First-principles data

| Crystal | Symmetry | Functional | Result |
|---|---|---|---|
| LaAuZn2 | Cmcm | r2SCAN | La 5d partial density of states at the Fermi level per eV per La atom 1.10; La 4f partial density of states at the Fermi level per eV per La atom 0.12; Au 5d partial density of states at the Fermi level per eV per Au atom 0.063; Zn 3d partial density of states at the Fermi level per eV per Zn atom 0.009 |
| Au2Cu3Ge | No. 65 | r2SCAN | spectral extent of optical hyperbolicity 0.00 eV; mean ε2 over 800–2500 nm (interband only, no Drude term) 54 |